{"compound": "vitreous SrTiO3", "system": "reaction Sr-O + HF → Sr-F + H-O of one molecule with one Sr-O bond, at one 2.54 Å bond picked for a low product, with the attacked Sr bonded to 7 O, and the leaving O to 1 Ti and 3 Sr at angles of 100°, 104° and 146° to the bond, in the product", "method": "r2SCAN+rVV10", "remark": "a learned potential made the glass; other bonds change too; the molecule falls apart with no barrier; the attacked bond doesn't fully break", "Bader effective charge of the Sr being attacked [e]": 1.64, "QTAIM charge of the leaving O atom [e]": -1.33, "QTAIM charge of the molecule's F atom [e]": -0.84, "Bader effective charge of the H atom that undergoes transfer [e]": 0.63}